We ran optB88-vdW//rev-vdW-DF2 on the reaction CH3NC(CH3)O* → CH3NC(CH2)O* + H* on Ru(10-11) (remark: the same calculation in rev-vdW-DF2 missed its lab check) and found that its activation barrier from the adsorbed reactant is 0.62 eV.